Calculated properties

Within PBEsol, Cu2In2SbSn (space group P-4m2, no. 115) is found to have a formation energy of 0.00 eV/atom.